BaSbSi [No. 187] by DFT-r2SCAN => crystallographic density D_x 4.956 g/cc, average nearest-neighbor distance 3.060 Å, a-axis length 4.760 Å, lattice parameter c 4.903 Å, average Sb-site bond length (3 nearest neighbors) 2.748 Å
CaRh2Ge2 [I4/mmm] by DFT-r2SCAN => crystallographic density D_x 7.274 g/cc, average nearest-neighbor distance 2.592 Å, a-axis length 4.143 Å, lattice parameter c 10.40 Å, average Rh-site bond length (4 nearest neighbors) 2.437 Å